rev-vdW-DF2 run on pristine Nb(110), ordered monolayer of the thiol C18H38S (R-SH → RS* + ½ H2, R = octadecyl), 5.21 × 10¹⁴ molecules/cm², 2 per cell (remark: this kind of calculation missed its lab check; such tilts were far too large) finished: average tail tilt angle from the surface normal = 25.5 degrees